Simulation summary

Sr2Al2O5 (Ima2), element: O by r2SCAN, initial state alone → average oxygen 1s XPS binding energy (initial-state estimate) 526.49 eV, range of initial-state O 1s binding energies across sites 0.79 eV